Computed values

According to r²SCAN+rVV10, a shorted metal-ferroelectric-metal structure of Pca2_1 Hf0.5Zr0.5O2(001) with O-terminated RuO2(100) as top and bottom electrodes (8 cation planes thick, ordered alloy, rutile RuO2 strained to fit the film, abrupt single-domain model, polarization counted from cubic fluorite, with 1/2 O added and 1/2 H added for each outermost cation at its top interface, polarized toward the top interface, at the interface that the polarization points toward) (remark: not checked against measurements; the film reconstructed here) has a distance from the film's outermost cations to the electrode's first plane of 1.78 Å, a buckling of the electrode's first plane of 0.60 Å, a Bader charge of the nearer half of the electrode of -1.36 e/nm², a mean Bader charge of the film's outermost H of 0.66 e, a mean Bader charge of the film's outermost O of -1.21 e and a greatest height of the film's H beyond its outermost cations of 1.71 Å.
According to PW6B95-D3(BJ)//ωB97X-D3(BJ), the gas-phase reaction NbH2Cl3 + H2 → NbH3Cl2 + HCl (remark: the same calculation in ωB97M-V missed its lab check on transition metals' reaction enthalpies) has a reaction enthalpy at 298 K of 122.3 kJ/mol.
According to r²SCAN ΔSCF, a Zn atom (with a share of the trapped electrons; neighbours O at 1.99, 2.00 and 2.11 Å; nearest metal Ga at 2.37 Å; 1.74 Å from the defect) at an O vacancy holding one H (charge -1; as H on metal; the missing O was bonded to 2 Ga and 1 Zn; nearest metals Ga at 1.6 Å, Zn at 1.7 Å, Ga at 1.9 Å, Ga at 2.9 Å and Zn at 3.4 Å) in amorphous mixed oxide of indium, gallium and zinc in the atomic proportions 1:3:2 (remark: not checked against measurements; a learned potential made the glass; it may ionize in a larger cell; metals trap two of the electrons, and in HSE06 such forms are almost never as stable as charge +1; without the cell's charged background, about 0.2 eV higher per unit of positive charge) has a core-level Zn 2p binding-energy shift (relative to its element's mean in the defect-free film) of -0.41 eV.
At the DD-PBE0 on HSE06 geometries level, a Rh(Ti) center in antiferrodistortive SrTiO3 (charge +1, spin 1, about C1 symmetry, nucleus: Ti with 6 O at 1.85 to 2.14 Å, 3.99 Å from the atom with the most spin, mean of 2 alike) (remark: not checked against measurements; some of the distortion may be the host's own) shows a quadrupole coupling eQVzz/h of ⁴⁷Ti of 21.1 MHz.